Simulation summary

When Hg2Mn2SeTe3 (P3m1) is calculated with PBEsol+SOC, the density of states within about 0.2 eV of the Fermi level is 0.102 states/eV per atom, the largest spin moment on one atom is 4.294 μB and the largest orbital moment on one atom, in size is 0.027 μB. We ran PBEsol on BiGaO2S (P4mm) and found that its elastic constant C13 is 62.43 GPa, its elastic constant C33 is 136.3 GPa, its elastic constant C44 is 31.16 GPa, its Poisson's ratio (Hill average) is 0.316, its longitudinal speed of sound in a polycrystal is 4.824 km/s and its transverse speed of sound in a polycrystal is 2.501 km/s. We ran r2SCAN on Sb4Te3 (#166) (-3% strain applied along the [11-20] axis) and found that its lattice constant a is 4.304 Å, its lattice constant c is 44.43 Å, its density is 6.196 g/cm³, its mean distance to the nearest neighbour is 2.986 Å, its shortest distance from Sb to its first shell of neighbours is 2.896 Å and its longest distance from Sb to its first shell of neighbours is 3.174 Å. Experiment gives unstrained Sb4Te3 (laitakarite type, R-3m) a = 4.26, c = 41.55 Å. We ran r2SCAN on Hf2AlO (P63/mmc) and found that its elastic constant C33 is 242.6 GPa, its elastic constant C44 is 110.0 GPa, its Poisson's ratio (Hill average) is 0.249, its longitudinal speed of sound in a polycrystal is 5.181 km/s, its transverse speed of sound in a polycrystal is 2.995 km/s and its elastic Debye temperature is 398.2 K.